When Cu₅Pt₂La₄ in P2/m is calculated with r2SCAN, the interband ε2 at 0.5 eV is 80, the interband ε2 at 0.75 eV is 49, the interband ε2 at 1 eV is 34, the interband ε2 at 1.25 eV is 28, the interband ε2 at 1.5 eV is 21 and the interband ε2 at 2 eV is 13.
When PtMgTe₂ in Immm is calculated with r2SCAN+rVV10, the interband ε2 at 3 eV is 11 and the interband ε2 at 5 eV is 9.6.
When BaSrSi2 in Amm2 is calculated with r2SCAN, the interband ε2 at 0.5 eV is 13, the interband ε2 at 0.75 eV is 10, the interband ε2 at 1 eV is 14, the interband ε2 at 1.25 eV is 9.9, the interband ε2 at 1.5 eV is 6.5 and the interband ε2 at 2 eV is 12.
When Ga₂Ag₄Y in Cmmm is calculated with r2SCAN, the interband ε2 at 0.5 eV is 77, the interband ε2 at 0.75 eV is 45, the interband ε2 at 1 eV is 25, the interband ε2 at 1.25 eV is 18, the interband ε2 at 1.5 eV is 14 and the interband ε2 at 2 eV is 11.
When In₄Ag₂Cu in C2/m is calculated with r2SCAN, the interband ε2 at 0.5 eV is 106, the interband ε2 at 0.75 eV is 72, the interband ε2 at 1 eV is 50, the interband ε2 at 1.25 eV is 38, the interband ε2 at 1.5 eV is 32 and the interband ε2 at 2 eV is 18.
We ran r2SCAN on Ir₃V in Pmmn and found that its interband ε2 at 3 eV is 37 and its interband ε2 at 5 eV is 10.
We ran r2SCAN on AuIr₂Sc₃ in P4/mmm and found that its interband ε2 at 3 eV is 7.7 and its interband ε2 at 5 eV is 14.
We ran r2SCAN on Ta2NbRu in P4/mmm and found that its interband ε2 at 3 eV is 17 and its interband ε2 at 5 eV is 16.
We ran r2SCAN on InRu₂Si in P4/mmm and found that its interband ε2 at 3 eV is 13 and its interband ε2 at 5 eV is 6.9.
We ran r2SCAN on Ir₅Zr₂MgB₂ in P4/mbm and found that its interband ε2 at 0.5 eV is 20, its interband ε2 at 0.75 eV is 24, its interband ε2 at 1 eV is 18, its interband ε2 at 1.25 eV is 16, its interband ε2 at 1.5 eV is 20 and its interband ε2 at 2 eV is 25.
When SnAl₂Y₂ in P4/mbm is calculated with r2SCAN, the interband ε2 at 0.5 eV is 52, the interband ε2 at 0.75 eV is 47, the interband ε2 at 1 eV is 52, the interband ε2 at 1.25 eV is 41, the interband ε2 at 1.5 eV is 25 and the interband ε2 at 2 eV is 23.
When Mg3Ga11 in Immm is calculated with r2SCAN, the interband ε2 at 0.5 eV is 162, the interband ε2 at 0.75 eV is 88, the interband ε2 at 1 eV is 63, the interband ε2 at 1.25 eV is 64, the interband ε2 at 1.5 eV is 62 and the interband ε2 at 2 eV is 36.